Mo(110), with half a layer of O in threefold hollows (2×1), reaction Hf(NMe2)4 → HfC6H18N3* + C2H6N* (Hf(NMe2)4 = tetrakis(dimethylamido)hafnium) at a full inhibitor layer of aniline (bound by aniline → C6H6N* + ½ H2; 3.9 per nm²), 1.82 nm² cell by optB88-vdW//r²SCAN+rVV10 (remark: not checked against measurements; from a constrained structure, not a true saddle; the inhibitors move aside, over an unknown barrier) => TS energy relative to separated reactants 3.63 eV, barrier height measured from the adsorbed state 4.60 eV
bare (0001) face of ruthenium, reaction C7H18NSi* + H2O → SiMe3(NEt2) + OH* at a full inhibitor layer of (diethylamino)trimethylsilane (bound by SiMe3(NEt2) → SiC7H18N* + ½ H2; 1.9 per nm²), A = 1.57 nm² per cell by RPBE//r²SCAN+rVV10 (remark: r2SCAN+rVV10 missed its lab check on layers' densities and losses) => TS energy relative to separated reactants 1.87 eV, reaction energy from the separated reactants to the adsorbed products 0.07 eV
amorphous HfO2 surface with 6.7 F atoms per nm², reaction [C4H9S]* + Ru(tmm)(CO)3 → [C4H9S]Ru(tmm)(CO)2* + CO (Ru(tmm)(CO)3 = tricarbonyl(trimethylenemethane)ruthenium) at a full inhibitor layer of butanethiol (bound by BuSH + F* → C4H9S* + HF; 4.2 per nm²), less one molecule per cell,, A = 1.19 nm² per cell by ωB97M-V//r²SCAN+rVV10 (remark: not checked against measurements; an unconfirmed saddle; one patch of a glass that a learned potential made; the slab has a lower form) => TS energy relative to separated reactants 1.04 eV, barrier height measured from the adsorbed state 1.89 eV
Si(100)-2×1 fully covered by H–Si–Si–NH2 dimers with the same orientation along the row, reaction N-H* + Hf(MeCp)2Me(OMe) → N-Hf(MeCp)2Me* + MeOH (Hf(MeCp)2Me(OMe) = methoxo(methyl)bis(methylcyclopentadienyl)hafnium), A = 1.18 nm² per cell by optB88-vdW//r²SCAN+rVV10 (remark: r2SCAN+rVV10 missed its lab check on barriers; a lower path may exist) => TS energy relative to separated reactants 0.11 eV
non-crystalline Si3N4 with 4.3 surface NH2 and 4.3 surface NH per square nanometer, reaction N-H* + Ru(tmm)(CO)3 → N-Ru(CO)3(tmm·H)* (Ru(tmm)(CO)3 = tricarbonyl(trimethylenemethane)ruthenium) at a full inhibitor layer of octylphosphonic acid (bound by OctPO3H2 + NH2* → PC8H18O3* + NH3; 4.3 per nm²), less one molecule per cell,, A = 1.16 nm² per cell by optB88-vdW//r²SCAN+rVV10 (remark: not checked against measurements; a lower path may exist; energies may be too low, as the slab itself rearranged; from a constrained structure, not a true saddle; its edge-sharing tetrahedra may be unusually reactive; one patch of a glass that a learned potential made; the reference layer relaxed to a lower form; the slab has a lower form) => TS energy relative to separated reactants 5.08 eV, barrier height measured from the adsorbed state 6.02 eV, change in transition-state energy due to the inhibitor (inhibited − uninhibited, most favorable site on each) 4.95 eV
bare (110) face of tungsten, reaction MoO2(acac)2 → C10H13MoO6* + H* (by C-H scission; MoO2(acac)2 = bis(acetylacetonato)dioxomolybdenum) at a full inhibitor layer of aniline (bound by aniline → C6H6N* + ½ H2; 2.7 per nm²), A = 1.48 nm² per cell by optB88-vdW//r²SCAN+rVV10 (remark: not checked against measurements) => TS energy relative to separated reactants -0.57 eV, barrier height measured from the adsorbed state 2.10 eV, change in transition-state energy due to the inhibitor (inhibited − uninhibited, most favorable site on each) 4.61 eV
amorphous SiO2 with 4.1 OH per nm², reaction O-H* + Ru(EtCp)2 → O-Ru(EtCp)* + EtCpH (Ru(EtCp)2 = bis(ethylcyclopentadienyl)ruthenium) at a full inhibitor layer of phenol (bound by phenol + OH* → C6H5O* + H2O; 4.1 per nm²), less one molecule per cell,, 1.45 nm² cell by ωB97M-V//r²SCAN+rVV10 (remark: not checked against measurements; from a constrained structure, not a true saddle; one patch of a glass that a learned potential made; the slab has a lower form) => TS energy relative to separated reactants 5.26 eV, barrier height measured from the adsorbed state 6.34 eV
disordered RuO2/Ru(0001) with 3.8 OH nm⁻², a stand-in for ruthenium's native oxide, reaction O-H* + Hf(NMe2)4 → O-Hf(NMe2)3* + HNMe2 (Hf(NMe2)4 = tetrakis(dimethylamido)hafnium) at a full inhibitor layer of acetylacetone (enol) (bound by Hacac + OH* → C5H7O2* + H2O; 2.5 per nm²), A = 1.57 nm² per cell by optB88-vdW//r²SCAN+rVV10 (remark: not checked against measurements; its electronic state is in doubt; one patch of a glass that a learned potential made) => TS energy relative to separated reactants -1.32 eV, barrier height measured from the adsorbed state 0.40 eV, change in transition-state energy due to the inhibitor (inhibited − uninhibited, most favorable site on each) 1.91 eV, reaction energy from the separated reactants to the adsorbed products -1.30 eV
bare TiN(100), reaction Ru(EtCp)(NC4H4) → C11H12NRu* + H* (by C-H scission, with the H going to the surface's N; Ru(EtCp)(NC4H4) = (ethylcyclopentadienyl)(pyrrolyl)ruthenium), 1.16 nm² cell by rev-vdW-DF2//r²SCAN+rVV10 (remark: r2SCAN+rVV10 missed its lab check on barriers; crowded by its periodic images) => TS energy relative to separated reactants -0.39 eV
Si0.5Ge0.5(100)-(2×1), with one H on each dimer atom, reaction Si-H* + Hf(NEtMe)4 → Si-Hf(NEtMe)3* + HNEtMe (Hf(NEtMe)4 = tetrakis(ethylmethylamido)hafnium), 1.22 nm² cell by HSE06-D3(BJ)//r²SCAN+rVV10 (remark: r2SCAN+rVV10 missed its lab check on barriers; one random arrangement of the alloy) => TS energy relative to separated reactants -0.44 eV
bare (0001) face of cobalt, reaction C2H3O2* + H2 → AcOH + H* at a full inhibitor layer of acetic acid (bound by AcOH → C2H3O2* + ½ H2; 6.8 per nm²), A = 1.47 nm² per cell by RPBE//r²SCAN+rVV10 (remark: r2SCAN+rVV10 missed its lab check on layers' densities and losses) => TS energy relative to separated reactants 0.77 eV, maximum barrier from a local minimum on the reaction path 0.25 eV, reaction energy from the separated reactants to the adsorbed products -0.02 eV
bare Cu(111), reaction TiI4 → TiI3* + I* at a full inhibitor layer of aniline (bound by aniline → C6H6N* + ½ H2; 5.4 per nm²), less one molecule per cell,, 1.48 nm² cell by optB88-vdW//r²SCAN+rVV10 (remark: not checked against measurements) => TS energy relative to separated reactants 0.25 eV, barrier height measured from the adsorbed state 0.90 eV, change in transition-state energy due to the inhibitor (inhibited − uninhibited, most favorable site on each) 2.30 eV, reaction energy from the separated reactants to the adsorbed products -0.44 eV